Calculated properties

With r²SCAN+rVV10, we obtain for an orthorhombic (Pca2_1) HfO2(111) ferroelectric capacitor with Re(0001) electrodes at zero bias (film thickness: 6 cation planes, electrodes: hcp Re strained to the film, interfaces: abrupt, single domain, P reference: cubic fluorite) (remark: not checked against measurements) a Pz(film center)/Pz(bulk) of 107 %.
With rev-vdW-DF2, we obtain for the band of the symmetric N-H stretch of NH2 bonded to Hf (2 modes per cell) at the reacting site before the step N-H* + N-Hf(NH2)3* → (N)2Hf(NH2)2* + NH3 (earlier: HfCl4 binds at N-H and loses Cl as HCl, then NH3 replaces the grafted group's Cl with NH2, releasing HCl (three times)) on NH2/H-terminated AlN(10-10) (one NH2 on each surface Al, one H on each surface N) (A_cell = 0.9 nm²) a harmonic vibrational frequency (intensity-weighted average) of 3389 cm-1.
Calculations on the reaction La-O + H2S → La-SH + H-O of one molecule with one La-O bond in amorphous La2Si2O7 network (one reaction site selected for a low transition state, bond length 2.41 Å, 7 O on the attacked La, 1 Si and 2 La on the leaving O, angles to that bond at O of 97° and 121°) with PBE0-D3(BJ) on r²SCAN+rVV10 geometries (remark: a learned potential made the glass) yield a calculated zone-center band gap of the bare supercell before adding the molecule of 6.68 eV and a calculated Eg (supercell, Γ, pre-reaction complex) of 6.71 eV.
With r²SCAN + T-matrix and Boltzmann transport, we obtain for interstitial Si in ZnInGaO4 [R3m] (ordered model, charge +4, no free-carrier scattering, 1e20 defects/cm³, averaged over directions) (remark: this method missed its lab check on dopants that give free carriers; the defect's scattering is probably a little low; the real, disordered material conducts heat much less well; probably a little high, from the phonon mesh; rough, as an atom is too loosely held to be harmonic; its structure depends on the supercell's size) a relative lowering of the 300 K lattice thermal conductivity of 59 % and an additional thermal resistivity at 300 K of 60 m K/kW.
With HISS, we obtain for an N vacancy near the interface of SiO2 on the polar faces of GaN (0.7 Å into the GaN from interface 2, the N face, (000-1), of GaN against SiO2, at a site bonded to 3 Ga + 1 Si) (remark: one site in one model; a metastable level in HSE06; the same calculation in HSE06 missed its lab check) a (0/-1) charge transition level above the VBM of GaN of 3.30 eV.
Calculations on the transition state for the gas-phase ligand-exchange reaction SiH3I + BH3 → SiH4 + BH2I (singlet reaction channel) with ωB97X-D3(BJ) yield an unsigned imaginary frequency νi of 317 cm-1, a d(Si–B) of the additional bond between the reactants of 2.39 Å, a Si-B MBO (additional reactant–reactant bond) of 0.28 and a q_Hirshfeld (first reactant fragment) of 0.17 e.
With ωB97M-V/SMD//B3LYP-D4 with 12 explicit outer waters, we obtain for aqueous [VO(C6H5O7)(H2O)2]⁻ (octahedral, doublet, ligand bound by 1 alcohol O and 2 carboxyl O, protonated at carboxyl O; ligand, in any protonation state: citrate) a net intrinsic atomic orbital charge of the outer-sphere water molecules of -0.11 e.
Calculations on vacant O site in amorphous In–Si oxide (In:Si = 14:1) with HISS (remark: a learned potential made the glass; not checked against measurements) yield a σ of the lowest one-hop vacancy barrier over sites, charge +2 of 0.51 eV.
Calculations on the (Va_Si–B_Si) defect complex in 4H-carborundum (lowest formation energy configuration for each q) with r²SCAN (remark: the spin is unsure; the pair may not be bound; not checked against measurements) yield a relaxation volume for q = -2, EF at the VBM of -3.5 Å3, a relaxation volume for q = -2, EF at the CBM of -4.2 Å3, a sensitivity of the defect formation energy to biaxial tensile strain in the (001) plane, charge state -2, electron chemical potential at the VBM of 142 meV/%, a dE_f/dε for uniaxial stress ∥ [100] (ε > 0 in tension, q = -2, EF = E_VBM, min. over orientations) of 30 meV/% and a strain coefficient of the formation energy (tension positive) for uniaxial loading along [100] with free lateral relaxation, most positive over orientations, charge -2, Fermi level at EV of 84 meV/%.
Calculations on a SnSiSeTe monolayer of the SnS structure type whose top side carries Si and Se and whose bottom side carries Sn and Te (diagonally displaced polar state, full cell relaxation) with LDA (remark: not checked against measurements; the gap closes away from the polar form, so it's sensitive to the k-mesh) yield a total-energy difference E − E(polar) of 39.92 meV per 4-atom cell.
With r²SCAN+rVV10 on rev-vdW-DF2 geometries, we obtain for an ordered monolayer of the aminosilane C22H49NSi (O-H* + R-SiMe2(NMe2) → O-SiMe2R* + HNMe2, R = octadecyl) on hydroxylated α-Al2O3(1-102), with 4.1 terminal OH and 4.1 bridging OH per nm² (2.05 molecules per nm², 1 per cell) (remark: not checked against measurements) an average reaction energy per adsorbate (uncoated surface and gas as reference, negative = favourable) of -2.42 eV.
Calculations on a Zn atom (with a share of the trapped electrons; neighbours O at 1.96, 2.01 and 2.04 Å; nearest metal Ga at 2.54 Å; 2.29 Å from the defect) at interstitial H (charge -1; as a hydroxyl; nearest metals Zn at 2.3 Å, Ga at 2.3 Å, Ga at 2.4 Å, Ga at 2.7 Å and Ga at 3.0 Å) in amorphous gallium-zinc oxide (5:1 Ga:Zn) with r²SCAN ΔSCF (remark: not checked against measurements; a learned potential made the glass; metals trap two of the electrons; includes a lasting rearrangement of the glass; without the cell's charged background, about 0.2 eV higher per unit of positive charge) yield a Zn 2p XPS binding energy shift vs. the mean over Zn atoms in the defect-free film of -0.33 eV.